Calculated properties

* TaNb2Ru6Pt3 (C2/m): r²SCAN average nearest-neighbor distance around Nb (CN = 12) 2.754 Å, average nearest-neighbor distance around Ta (CN = 12) 2.753 Å